First-principles data

Q: What does TASK give for an O vacancy near the interface of amorphous HfO2 on amorphous InGaZnO4 (2.4 Å into the amorphous InGaZnO4 from interface 1) (remark: one site in one model; one charge is only metastable; the glass itself may hold the carrier; includes a wider rearrangement of the stack; a lower structure may be missing; the same calculation in HSE06 missed its lab check)?
A: The defect level (+2/+1) above EV of a-InGaZnO4 is 2.65 eV.

Q: What does HISS give for vacant O site near the boundary between non-crystalline SiO2 and non-crystalline InGaZnO4 (model 2) (in the amorphous InGaZnO4, 6.6 Å away from interface 1) (remark: one site in one model; a metastable level in HSE06; the same calculation in HSE06 missed its lab check)?
A: The defect level (+1/0) above EV of a-InGaZnO4 is 2.46 eV.

Task: estimate the TASK result for O-deficient site (V_O) with added S close to the a-Al2O3/a-InGaZnO4 interface (in the amorphous InGaZnO4, 1.5 Å away from interface 1) (remark: one site in one model; a metastable level in HSE06; the glass itself may hold the carrier; the same calculation in HSE06 missed its lab check).
Answer: defect level (+1/0) above EV of a-InGaZnO4 0.11 eV